According to LC-ωPBE-D3(BJ)/SMD//B3LYP-D4 with no outer waters, the aqueous conversion of [WO2(C6H5O3)(OH)(H2O)] (distorted octahedral, singlet, ligand bound by 1 carbonyl O and 1 phenolic O) to [WO2(C6H5O3)(OH)] (trigonal bipyramidal, singlet, ligand bound by 1 carbonyl O and 1 phenolic O) (balanced by liquid water; ligand, in any protonation state: maltolate) (remark: not checked against measurements) has a standard Gibbs energy change at 25 °C of 8.3 kJ/mol. According to ωB97M-V/SMD//B3LYP-D4 with 12 explicit outer waters and a learned potential's vibrations, the aqueous conversion of [In(HO2)3(H2O)3] (octahedral, singlet, ligand bound by 3 O, protonated at O ×3) to [In(HO2)3(H2O)4] (pentagonal bipyramidal, singlet, ligand bound by 3 O, protonated at O ×3) (balanced by liquid water; ligand, in any protonation state: peroxide) (remark: not checked against measurements; unsure by about 10 kJ/mol) has a standard Gibbs energy change at 25 °C of 9.0 kJ/mol. At the ωB97M-V/SMD//B3LYP-D4 with no outer waters level, the aqueous conversion of [Ce(NO3)(OH)(H2O)6]⁺ (distorted tricapped trigonal prismatic, doublet, ligand bound by 2 O) to [Ce(NO3)(OH)(H2O)5]⁺ (dodecahedral, doublet, ligand bound by 2 O) (balanced by liquid water; ligand, in any protonation state: nitrate) (remark: not checked against measurements) shows a standard Gibbs energy change at 25 °C of 7.7 kJ/mol. According to ωB97M-V/SMD//B3LYP-D4 with no outer waters, the aqueous conversion of [Zn(C2O4)2(H2O)]²⁻ (trigonal bipyramidal, singlet, ligand bound by 4 carboxyl O) to [Zn(C2O4)2]²⁻ (tetrahedral, singlet, ligand bound by 4 carboxyl O) (balanced by liquid water; ligand, in any protonation state: oxalate) (remark: not checked against measurements) has a standard Gibbs energy change at 25 °C of 11.9 kJ/mol. According to r2SCAN-D4/SMD//B3LYP-D4 with no outer waters, the aqueous conversion of H4P2O7 (singlet, closed by a hydrogen bond from an acidic OH to another of its oxygens, protonated at phosphoryl O ×4) to H4P2O7 (singlet, protonated at phosphoryl O ×4) (ligand, in any protonation state: pyrophosphate) (remark: not checked against measurements) has a standard Gibbs energy change at 25 °C of 2.4 kJ/mol. At the ωB97M-V/SMD//B3LYP-D4 with 12 explicit outer waters and a learned potential's vibrations level, the coordination change from octahedral [InCl₄(H₂O)₂]⁻ to trigonal bipyramidal [InCl₄(H₂O)]⁻ in aqueous medium (spin multiplicity 1 for both) (stoichiometry completed with H₂O(l)) (remark: not checked against measurements; unsure by about 10 kJ/mol) shows a standard Gibbs energy change at 25 °C of 20.0 kJ/mol. At the ωB97M-V/SMD//B3LYP-D4 with no outer waters level, the aqueous conversion of [Ga(C2H4NO2)(H2O)4]²⁺ (octahedral, singlet, ligand bound by 1 amine N and 1 carboxyl O) to [Ga(C2H5NO2)(OH)(H2O)3]²⁺ (octahedral, singlet, ligand bound by 1 amine N and 1 carboxyl O, protonated at carboxyl O) (balanced by liquid water; ligand, in any protonation state: glycinate) (remark: not checked against measurements) shows a standard Gibbs energy change at 25 °C of 20.6 kJ/mol. At the LC-ωPBE-D3(BJ)/SMD//B3LYP-D4 with no outer waters level, the aqueous conversion of [ZnCl2(OH)(H2O)]⁻ (tetrahedral, singlet) to [ZnCl2(OH)]⁻ (trigonal planar, singlet) (stoichiometry completed with H₂O(l)) (remark: not checked against measurements) shows a standard Gibbs energy change at 25 °C of 11.6 kJ/mol. According to r2SCAN-D4/SMD//B3LYP-D4 with no outer waters, the aqueous conversion of [Bi(C2H8N2)(H2O)5]³⁺ (distorted pentagonal bipyramidal, singlet, ligand bound by 2 amine N) to [Bi(C2H9N2)(OH)(H2O)4]³⁺ (pentagonal pyramidal, singlet, ligand bound by 1 amine N, protonated at amine N) (balanced by liquid water; ligand, in any protonation state: ethylenediamine) (remark: not checked against measurements) has a standard Gibbs energy change at 25 °C of 2.5 kJ/mol. According to ωB97M-V/SMD//B3LYP-D4 with 12 explicit outer waters and a learned potential's vibrations, the aqueous conversion of H3P2O7⁻ (singlet, protonated at phosphoryl O ×3) to H3P2O7⁻ (singlet, closed by a hydrogen bond from an acidic OH to another of its oxygens, protonated at phosphoryl O ×3) (ligand, in any protonation state: pyrophosphate) (remark: not checked against measurements; unsure by about 10 kJ/mol; a species often fell apart among outer waters) has a standard Gibbs energy change at 25 °C of 3.0 kJ/mol. According to r2SCAN-D4/SMD//B3LYP-D4 with no outer waters, the aqueous conversion of [Co(C2H2O2S)(H2O)4] (octahedral, quartet, ligand bound by 1 carboxyl O and 1 thiol S) to [Co(C2H2O2S)(H2O)2] (tetrahedral, quartet, ligand bound by 1 carboxyl O and 1 thiol S) (balanced by liquid water; ligand, in any protonation state: thioglycolate) (remark: not checked against measurements) has a standard Gibbs energy change at 25 °C of 1.6 kJ/mol. According to LC-ωPBE-D3(BJ)/SMD//B3LYP-D4 with no outer waters, the aqueous conversion of [CoCl2(H2O)4] (octahedral, quartet) to [CoCl2(H2O)2] (tetrahedral, quartet) (stoichiometry completed with H₂O(l)) (remark: not checked against measurements) has a standard Gibbs energy change at 25 °C of -11.8 kJ/mol. At the r2SCAN-D4/SMD//B3LYP-D4 with no outer waters level, the aqueous conversion of [Ca(NH2OH)(H2O)7]²⁺ (square antiprismatic, singlet, ligand bound by 1 O on N, protonated at amine N) to [Ca(NH2OH)(H2O)6]²⁺ (capped trigonal prismatic, singlet, ligand bound by 1 O on N, protonated at amine N) (balanced by liquid water; ligand, in any protonation state: hydroxylamine) (remark: not checked against measurements) shows a standard Gibbs energy change at 25 °C of -0.5 kJ/mol. At the ωB97M-V/SMD//B3LYP-D4 with 12 explicit outer waters and a learned potential's vibrations level, the aqueous conversion of [Sn(C2H8N2)(H2O)2]²⁺ (seesaw, singlet, ligand bound by 2 amine N) to [Sn(C2H9N2)(OH)(H2O)2]²⁺ (seesaw, singlet, ligand bound by 1 amine N, protonated at amine N) (balanced by liquid water; ligand, in any protonation state: ethylenediamine) (remark: not checked against measurements; unsure by about 10 kJ/mol) shows a standard Gibbs energy change at 25 °C of 2.0 kJ/mol. According to LC-ωPBE-D3(BJ)/SMD//B3LYP-D4 with no outer waters, the aqueous conversion of [PbCl(H2O)3]⁺ (distorted seesaw, singlet) to [PbCl(H2O)2]⁺ (trigonal pyramidal, singlet) (stoichiometry completed with H₂O(l)) (remark: not checked against measurements) has a standard Gibbs energy change at 25 °C of -4.2 kJ/mol. According to LC-ωPBE-D3(BJ)/SMD//B3LYP-D4 with no outer waters, the aqueous conversion of [Cu(C6H12NO4)(H2O)] (roughly tetrahedral, singlet, ligand bound by 1 alcohol OH, 1 amine N and 1 carboxyl O, protonated at alcohol O and coordinated alcohol O) to [Cu(C6H12NO4)(H2O)2] (tetrahedral, singlet, ligand bound by 1 amine N and 1 carboxyl O, protonated at alcohol O ×2) (balanced by liquid water; ligand, in any protonation state: bicinate) (remark: not checked against measurements) has a standard Gibbs energy change at 25 °C of 29.6 kJ/mol. According to LC-ωPBE-D3(BJ)/SMD//B3LYP-D4 with no outer waters, the aqueous conversion of [Fe(C2H6O2)(H2O)4]³⁺ (octahedral, sextet, ligand bound by 2 alcohol OH, protonated at coordinated alcohol O ×2) to [Fe(C2H6O2)(H2O)5]³⁺ (octahedral, sextet, ligand bound by 1 alcohol OH, protonated at alcohol O and coordinated alcohol O) (balanced by liquid water; ligand, in any protonation state: ethylene glycol) (remark: not checked against measurements) has a standard Gibbs energy change at 25 °C of 5.3 kJ/mol. At the LC-ωPBE-D3(BJ)/SMD//B3LYP-D4 with no outer waters level, the aqueous conversion of [Fe(C6H5N3)(H2O)5]²⁺ (octahedral, quintet, ligand bound by 1 ring N, protonated at ring N) to [Fe(C6H5N3)(H2O)4]²⁺ (trigonal bipyramidal, quintet, ligand bound by 1 ring N, protonated at ring N) (balanced by liquid water; ligand, in any protonation state: benzotriazole) (remark: not checked against measurements) shows a standard Gibbs energy change at 25 °C of 11.0 kJ/mol. At the PBE0-D3(BJ)/SMD//B3LYP-D4 with no outer waters level, the aqueous conversion of [As(C2H4NO2)(OH)2] (seesaw, singlet, ligand bound by 1 amine N and 1 carboxyl O) to [AsO(C2H4NO2)] (trigonal pyramidal, singlet, ligand bound by 1 amine N and 1 carboxyl O) (balanced by liquid water; ligand, in any protonation state: glycinate) (remark: not checked against measurements) shows a standard Gibbs energy change at 25 °C of 9.8 kJ/mol. According to r2SCAN-D4/SMD//B3LYP-D4 with no outer waters, the aqueous conversion of [PbCl(OH)(H2O)2] (seesaw, singlet) to [PbCl(OH)(H2O)] (trigonal pyramidal, singlet) (stoichiometry completed with H₂O(l)) (remark: not checked against measurements) has a standard Gibbs energy change at 25 °C of -4.6 kJ/mol. At the LC-ωPBE-D3(BJ)/SMD//B3LYP-D4 with no outer waters level, the aqueous conversion of [Zn(C2H3O3)(H2O)4]⁺ (octahedral, singlet, ligand bound by 1 alcohol OH and 1 carboxyl O, protonated at coordinated alcohol O) to [Zn(C2H3O3)(H2O)3]⁺ (trigonal bipyramidal, singlet, ligand bound by 1 alcohol OH and 1 carboxyl O, protonated at coordinated alcohol O) (balanced by liquid water; ligand, in any protonation state: glycolate) (remark: not checked against measurements) shows a standard Gibbs energy change at 25 °C of 0.2 kJ/mol. According to ωB97M-V/SMD//B3LYP-D4 with no outer waters, the aqueous conversion of [MoO2F2(OH)2]³⁻ (distorted octahedral, doublet) to [MoO3F2]³⁻ (trigonal bipyramidal, doublet) (stoichiometry completed with H₂O(l)) (remark: not checked against measurements) has a standard Gibbs energy change at 25 °C of 24.6 kJ/mol. According to ωB97M-V/SMD//B3LYP-D4 with no outer waters, the aqueous conversion of [MoO2F2(OH)]⁻ (distorted trigonal bipyramidal, singlet) to [MoO2F2(OH)(H2O)]⁻ (octahedral, singlet) (stoichiometry completed with H₂O(l)) (remark: not checked against measurements) has a standard Gibbs energy change at 25 °C of 3.6 kJ/mol. At the PBE0-D3(BJ)/SMD//B3LYP-D4 with no outer waters level, the aqueous conversion of [SiO(C2H2O3)(OH)2]²⁻ (tetrahedral, singlet, ligand bound by 1 alcohol O) to [Si(C2H2O3)(OH)4]²⁻ (trigonal bipyramidal, singlet, ligand bound by 1 alcohol O) (balanced by liquid water; ligand, in any protonation state: glycolate) (remark: not checked against measurements) shows a standard Gibbs energy change at 25 °C of 14.6 kJ/mol. At the ωB97M-V/SMD//B3LYP-D4 with 12 explicit outer waters and a learned potential's vibrations level, the aqueous conversion of [Fe(C2H6O7P2)(OH)(H2O)3] (octahedral, sextet, ligand bound by 2 phosphoryl O, protonated at alcohol O and phosphoryl O ×2) to [Fe(C2H5O7P2)(H2O)4] (octahedral, sextet, ligand bound by 2 phosphoryl O, protonated at alcohol O and phosphoryl O) (balanced by liquid water; ligand, in any protonation state: 1-hydroxyethane-1,1-diphosphonate) (remark: not checked against measurements; unsure by about 10 kJ/mol) shows a standard Gibbs energy change at 25 °C of 4.0 kJ/mol. According to PBE0-D3(BJ)/SMD//B3LYP-D4 with no outer waters, the aqueous conversion of [Ru(C4H4O6)(H2O)3] (octahedral, singlet, ligand bound by 1 alcohol OH and 2 carboxyl O, protonated at alcohol O and coordinated alcohol O) to [Ru(C4H4O6)(H2O)5] (octahedral, singlet, ligand bound by 1 carboxyl O, protonated at alcohol O ×2) (balanced by liquid water; ligand, in any protonation state: L-tartrate) (remark: not checked against measurements) has a standard Gibbs energy change at 25 °C of 3.6 kJ/mol. According to PBE0-D3(BJ)/SMD//B3LYP-D4 with no outer waters, the aqueous conversion of [Zn(C5H8NO2)(H2O)4]⁺ (octahedral, singlet, ligand bound by 1 amine N and 1 carboxyl O) to [Zn(C5H8NO2)(H2O)2]⁺ (tetrahedral, singlet, ligand bound by 1 amine N and 1 carboxyl O) (balanced by liquid water; ligand, in any protonation state: L-prolinate) (remark: not checked against measurements) has a standard Gibbs energy change at 25 °C of 10.9 kJ/mol. According to ωB97M-V/SMD//B3LYP-D4 with 12 explicit outer waters and a learned potential's vibrations, the aqueous conversion of [Sr(NH3)(H2O)8]²⁺ (tricapped trigonal prismatic, singlet) to [Sr(NH3)(H2O)7]²⁺ (dodecahedral, singlet) (stoichiometry completed with H₂O(l)) (remark: not checked against measurements; unsure by about 10 kJ/mol) has a standard Gibbs energy change at 25 °C of 6.0 kJ/mol. According to LC-ωPBE-D3(BJ)/SMD//B3LYP-D4 with no outer waters, the aqueous conversion of [Sc(H3SiO4)(H2O)5]²⁺ (octahedral, singlet, ligand bound by 1 O, protonated at O ×3) to [Sc(H3SiO4)(H2O)7]²⁺ (dodecahedral, singlet, ligand bound by 1 O, protonated at O ×3) (balanced by liquid water; ligand, in any protonation state: silicate) (remark: not checked against measurements) has a standard Gibbs energy change at 25 °C of 45.1 kJ/mol. At the LC-ωPBE-D3(BJ)/SMD//B3LYP-D4 with no outer waters level, the aqueous conversion of [TiF2(OH)3(H2O)]⁻ (distorted octahedral, singlet) to [TiF2(OH)3]⁻ (trigonal bipyramidal, singlet) (stoichiometry completed with H₂O(l)) (remark: not checked against measurements) shows a standard Gibbs energy change at 25 °C of -19.6 kJ/mol. At the LC-ωPBE-D3(BJ)/SMD//B3LYP-D4 with no outer waters level, the aqueous conversion of [In(C7H5O2)(H2O)5]²⁺ (octahedral, singlet, ligand bound by 1 carboxyl O) to [In(C7H5O2)(H2O)4]²⁺ (octahedral, singlet, ligand bound by 2 carboxyl O) (balanced by liquid water; ligand, in any protonation state: benzoate) (remark: not checked against measurements) shows a standard Gibbs energy change at 25 °C of 12.8 kJ/mol. At the ωB97M-V/SMD//B3LYP-D4 with no outer waters level, the aqueous conversion of [Ca(C2H3O2)(H2O)6]⁺ (dodecahedral, singlet, ligand bound by 2 carboxyl O) to [Ca(C2H3O2)(H2O)5]⁺ (pentagonal bipyramidal, singlet, ligand bound by 2 carboxyl O) (balanced by liquid water; ligand, in any protonation state: acetate) (remark: not checked against measurements) shows a standard Gibbs energy change at 25 °C of -3.3 kJ/mol.